CCSD(T)//ωB97X-D3(BJ) gives the gas-phase dissociative ionization e⁻ + SeH(NMe2) → SeH + NMe2⁺ + 2 e⁻ (remark: not checked against measurements; a ground state's spin is unsure; the ion is taken intact, though it has a lower isomer) an Eth (thermochemical, 0 K) of 11.00 eV.